{"compound": "hexagonal Sc3CuIn3Si2 (scandium copper indium silicide)", "space_group": "P-62m", "method": "PBEsol", "average DOS within approximately ±0.2 eV of the Fermi level [states/eV per atom]": 0.584, "Hill shear modulus [GPa]": 45.61, "polycrystalline Young's modulus (Hill) [GPa]": 117.3, "elastic stiffness coefficient c11 [GPa]": 145.0, "elastic stiffness coefficient c12 [GPa]": 69.06, "elastic stiffness coefficient c13 [GPa]": 63.30}